Calculated properties

[RPBE//rev-vdW-DF2] reaction Rh(CH3C(O)CHC(CH2)O)(acac)* → Rh(acac)* + CH3C(O)CHC(CH2)O* on Si-terminated MnP-type RhSi(011) (axes b < a < c), acac: acetylacetonate (remark: the surface itself rearranges; the saddle is mainly another motion than the bond's breaking): activation energy (Ea) relative to the adsorbed reactant state = 0.21 eV